Computed values

Compound, Space group, Method, Result
Na2CdO2, P2_1/c, r2SCAN, electron density-of-states effective mass 0.35 m0; CB effective density of states at 300 K 5.2e+18 per cm³; energy separation between the two lowest conduction bands 2.16 eV; effective hole mass 4.1 m0; valence band DOS mass 5.7 m0; 300 K effective density of valence-band states N_V 3.5e+20 per cm³
BaCrSn2F8, P-1, r²SCAN+U+rVV10, electron density-of-states effective mass 0.88 m0; CB effective density of states at 300 K 2.1e+19 per cm³; energy separation to the next conduction band of the same spin 0.57 eV; effective hole mass 7.6 m0; valence band DOS mass 9.5 m0; 300 K effective density of valence-band states N_V 7.4e+20 per cm³
BaNi(CO3)2, R-3, r²SCAN+U, electron density-of-states effective mass 11 m0; CB effective density of states at 300 K 8.5e+20 per cm³; energy separation to the next conduction band of the same spin 0.15 eV; effective hole mass 4.1 m0; valence band DOS mass 6.9 m0; 300 K effective density of valence-band states N_V 4.5e+20 per cm³
K2CaZn2Se4, C2/m, r²SCAN+rVV10, electron density-of-states effective mass 0.25 m0; CB effective density of states at 300 K 3.2e+18 per cm³; energy separation between the two lowest conduction bands 0.47 eV; effective hole mass 0.86 m0; valence band DOS mass 2.0 m0; 300 K effective density of valence-band states N_V 7e+19 per cm³
K4ThO4, C2/m, r2SCAN, electron density-of-states effective mass 0.78 m0; CB effective density of states at 300 K 1.7e+19 per cm³; energy separation between the two lowest conduction bands 2.82 eV; effective hole mass 7.0 m0; valence band DOS mass 7.2 m0; 300 K effective density of valence-band states N_V 4.9e+20 per cm³
MnWN2, Pbcm, r2SCAN, electron density-of-states effective mass 1.4 m0; CB effective density of states at 300 K 4.4e+19 per cm³; energy separation to the next conduction band of the same spin 0.00 eV; effective hole mass 1.4 m0; valence band DOS mass 1.4 m0; 300 K effective density of valence-band states N_V 4e+19 per cm³
TlNpVCl6, P-31c, r²SCAN+U+rVV10, electron density-of-states effective mass 25 m0; CB effective density of states at 300 K 3.2e+21 per cm³; energy separation to the next conduction band of the same spin 0.00 eV; valence band DOS mass 17 m0; 300 K effective density of valence-band states N_V 1.7e+21 per cm³; spacing between the uppermost valence band and the next one of like spin 0.00 eV
LiRhZrO4, Imma, r2SCAN, electron density-of-states effective mass 0.86 m0; CB effective density of states at 300 K 2e+19 per cm³; energy separation between the two lowest conduction bands 0.44 eV; effective hole mass 1.9 m0; valence band DOS mass 2.0 m0; 300 K effective density of valence-band states N_V 7.1e+19 per cm³
LaCuMnSe3, P2_1/m, r2SCAN, electron density-of-states effective mass 0.79 m0; CB effective density of states at 300 K 1.8e+19 per cm³; energy separation to the next conduction band of the same spin 0.22 eV; effective hole mass 1.7 m0; valence band DOS mass 3.1 m0; 300 K effective density of valence-band states N_V 1.4e+20 per cm³
AcPuO4(OH)2, P-1, r2SCAN, electron density-of-states effective mass 9.1 m0; CB effective density of states at 300 K 6.9e+20 per cm³; energy separation to the next conduction band of the same spin 0.05 eV; effective hole mass 12 m0; valence band DOS mass 10 m0; 300 K effective density of valence-band states N_V 8.2e+20 per cm³
Cs2CrH5, P4/mmm, r2SCAN, electron density-of-states effective mass 1.6 m0; CB effective density of states at 300 K 4.9e+19 per cm³; energy separation to the next conduction band of the same spin 0.43 eV; valence band DOS mass 24 m0; 300 K effective density of valence-band states N_V 2.9e+21 per cm³; spacing between the uppermost valence band and the next one of like spin 0.09 eV
KTaV2O8, Pnma, r2SCAN, electron density-of-states effective mass 4.9 m0; CB effective density of states at 300 K 2.7e+20 per cm³; energy separation between the two lowest conduction bands 0.00 eV; effective hole mass 11 m0; valence band DOS mass 16 m0; 300 K effective density of valence-band states N_V 1.6e+21 per cm³
La2ZnPdO6, P2_1/c, r2SCAN, electron density-of-states effective mass 1.9 m0; CB effective density of states at 300 K 6.8e+19 per cm³; energy separation between the two lowest conduction bands 0.00 eV; effective hole mass 3.2 m0; valence band DOS mass 5.2 m0; 300 K effective density of valence-band states N_V 3e+20 per cm³
LaAuO2, Immm, r2SCAN, electron density-of-states effective mass 1.5 m0; CB effective density of states at 300 K 4.5e+19 per cm³; energy separation between the two lowest conduction bands 1.67 eV; effective hole mass 0.63 m0; valence band DOS mass 2.5 m0; 300 K effective density of valence-band states N_V 9.7e+19 per cm³
Sr2AlSbTe5, Cmc2_1, r²SCAN+rVV10, electron density-of-states effective mass 0.88 m0; CB effective density of states at 300 K 2.1e+19 per cm³; energy separation between the two lowest conduction bands 0.00 eV; effective hole mass 0.43 m0; valence band DOS mass 0.72 m0; 300 K effective density of valence-band states N_V 1.5e+19 per cm³
VO(SO4), P-1, r²SCAN+U, electron density-of-states effective mass 10 m0; CB effective density of states at 300 K 8e+20 per cm³; energy separation to the next conduction band of the same spin 0.03 eV; exchange splitting between the conduction band minima of the two spin channels 0.78 eV; valence band DOS mass 10 m0; 300 K effective density of valence-band states N_V 8e+20 per cm³